Task: estimate the GGA-PBEsol result for SnPb4Se5 in No. 139 (biaxially strained by -1.5% in the (001) plane).
Answer: cell length a 4.228 Å, unit cell dimension c 30.44 Å, density ρ 8.192 g/cm^3, mean nearest-neighbour distance 2.985 Å, shortest Pb nearest-neighbour distance 2.990 Å and longest Pb–neighbour distance in the first coordination sphere 3.092 Å